Computed values

LAK predicts that VP2 [C2/m] (r2SCAN structure, axes b < c < a) has a mean Fermi velocity of 3.35 ×10⁵ m/s.
DFT-HSE06 predicts that Co2PdTa4Se12 [C2/m] (r²SCAN geometry, b < a < c setting) (remark: without dispersion, so weakly bound layers or chains may lie too far apart; its Fermi surface is small, so slight doping could change this greatly; this method found a gap on its coarse mesh, which may be false) has a mean Fermi velocity of 5.82 ×10⁵ m/s.
r2SCAN+SOC predicts that YPtGe2 [Immm] (structure optimized with r2SCAN, axes chosen so that c > b > a) has a mean Fermi velocity of 5.75 ×10⁵ m/s.